Computed values

formula & symmetry & functional & calculated density [g/cm³] & nearest-neighbor distance averaged over all atoms [Å] & unit cell dimension a [Å] & cell parameter along the c axis [Å] & mean distance between the tantalum site and the 12 closest atoms [Å] \\
\hline
WTa2Co & R-3m & r2SCAN meta-GGA & 15.77 & 2.669 & 2.893 & 26.35 & 2.827 \\